We ran DFT-LDA on Rh6SnPb [Cmmm] (remark: doubtful: it includes the strain energy of another functional's geometry) and found that its energy of mixing from Rh3Sn and Rh3Pb in the I4/mmm structure is 1.991 meV/atom.